According to r²SCAN+SOC, substitutional Hf on the Y site in yttrium tungsten boride YWB4 (Pbam) (1 in 8) has a computed gap between filled and empty levels of 0.000 eV.

According to DFT-r2SCAN, the (0001) surface plane of Ti-Mo compound TiMo4 (R-3m) (13.6 Å film) has a density of states within about 0.2 eV of the Fermi level of 0.622 states/eV per atom.

At the DFT-HSE06 level, Sn8As6SeS (Immm) (remark: doubtful: it includes the strain energy of another functional's geometry) shows an energy of mixing from Sn4As3S and Sn4As3Se in the Cmmm structure of 1.010 meV/atom.

According to DFT-PBEsol, Cs2CuMnI3Cl3 (Fmm2) (remark: doubtful: the cell and its end members may not have kept one structure) has an energy of mixing from Cs2CuMnCl6 and Cs2CuMnI6 in the I4/mmm structure of 20.49 meV/atom.

According to DFT-PBEsol, a slab model of the (110) surface of Ti-Sn compound Ti3Sn (about 10 Å thick) has a lattice constant a of 4.692 Å, a lattice constant b of 5.921 Å, a mean distance to the nearest neighbour of 2.700 Å and a height between the outermost atoms of 8.540 Å.

According to DFT-r2SCAN, a neutral missing Cu atom in calcium copper silicide CaCu4Si3 (P4/mmm) (32-atom cell) has a mean outward shift of the defect site's first shell of neighbours of -0.008 Å and a largest shift of a host atom of 0.061 Å.

According to DFT-r2SCAN, the Ti-Ta-Co-Al compound Ti2Ta2CoAl7 (Imm2) has a lattice constant a of 3.930 Å, a lattice constant b of 3.932 Å and a lattice constant c of 23.81 Å.

According to DFT-HSE06, a neutral Mg vacancy (12-fold site) in Mg2Rh (Cmcm) (36-atom cell, Mg-rich) (remark: doubtful: it includes the strain energy of another functional's geometry) has a formation energy of 0.8 eV.

According to DFT-PBEsol, substitutional Cs on the Ba site in barium iridium platinum germanide Ba2IrPt3Ge4 (P-4m2) (1 in 8) has a substitution energy of 2.8 eV.

At the DFT-r2SCAN level, a neutral missing Ti atom (15-fold site) in titanium aluminum carbide Ti3AlC (Cmcm) (30-atom cell, from the pure elements) shows a formation energy of 4.4 eV.

At the DFT-r2SCAN level, Ca2Ni2OF11 (P1) (middle pair) (remark: doubtful) shows a lattice constant a of 7.822 Å, a lattice constant b of 7.474 Å, a lattice constant c of 7.096 Å and a shortest distance between the two O atoms of 1.213 Å.

According to DFT-HSE06, LiCrGe2O6 (001) (C2/c) (5.1 Å film) has a surface energy of 1.3 J/m².

At the r²SCAN+D3(BJ) level, substitutional Sc on the Mo site (site 2 of 2) in tungsten titanium molybdenum sulfide WTiMo2S8 (Pmm2) (1 in 4) shows a substitution energy of -0.7 eV.

According to SG4, substitutional Ni on the Cu site in zirconium copper germanide ZrCuGe2 (P4/nmm) (1 in 8) has a density of states within about 0.4 eV of the Fermi level of 0.427 states/eV per atom.

According to DFT-HSE06, the Fe-Ni compound Fe5Ni (P-1) has a volume of 12 Å³ per atom.

At the DFT-r2SCAN level, the (11-20) surface plane of La-Pd-Au-In compound LaPdAuIn (R3m) (7.1 Å film) shows a surface energy of 1.0 J/m².